First-principles data

We ran HSE06+D3(BJ) on MoReSe4 (Pmmn, #59) (remark: doubtful: it includes the strain energy of another functional's geometry) and found that its E_form is -0.4 eV per atom.